Calculated properties

| compound | space group | system | method | result |
|---|---|---|---|---|
| Au<sub>5</sub>Ga<sub>2</sub>Ge<sub>2</sub> | C2/m, #12 | Si-for-Ga substitution, 1 of 6 replaced | PET-OMat-S (machine-learned potential) | substitution energy 0.6 eV |
| Ti<sub>8</sub>AlC<sub>4</sub> | I4/m, #87 | neutral C vacancy, supercell of 26 atoms | HSE12s | density of states within about 0.4 eV of the Fermi level 0.488 states/eV per atom |
| Ag2SnTiS4 | Pmn21 | - | hybrid DFT (HSE06) | calculated band gap 1.8 eV |
| Ir<sub>3</sub>Co<sub>4</sub> | P-1, #2 | - | MACE-MPA-0 (machine-learned potential) | bulk modulus 270 GPa |